| Formula | Symmetry | Method | Theoretical electronic band gap [eV] |
|---|---|---|---|
| Os3Sb2As4 | P21/c | HSE06 | 1.07 |